Simulation summary

[r2SCAN] Na4CdSi2Se6 [C2]: electron effective mass along [010] = 0.46 m₀, m_e* at 3° from [101] = 1.2 m₀, m_e* at 8° from [10−1] = 2.6 m₀
[r2SCAN+U] CaZnNiF6 [P42nm]: ab-plane effective electron mass = 50 m₀
[r2SCAN] silver(I) fluorosulfate [P2_1]: electron effective mass at 4° from the a axis = 0.49 m₀, electron effective mass along [010] = 0.53 m₀, electron effective mass at 4° from the normal to the ab plane = 0.63 m₀
[r2SCAN+rVV10] γ-aluminum oxide hydroxide [Cmc2_1]: effective mass of electrons along the crystallographic a axis = 0.44 m₀, electron effective mass along [010] = 0.45 m₀, effective mass of electrons along the crystallographic c axis = 0.49 m₀
[r2SCAN+rVV10] C16H11OCl [P1]: effective mass of electrons along the crystallographic a axis = 3.3 m₀
[r2SCAN] SrNi2S3 [P4_12_12]: ab-plane effective electron mass = 1.7 m₀, effective mass of electrons along the crystallographic c axis = 0.81 m₀
[r2SCAN+rVV10] PbPaUS6 [P-31c]: ab-plane effective electron mass = 20 m₀
[r2SCAN+rVV10] AlH2P3O10·2H2O [P2/c]: m_e* at 22° from [10−1] = 0.49 m₀, electron effective mass along [010] = 0.53 m₀, [101]-direction electron mass = 0.55 m₀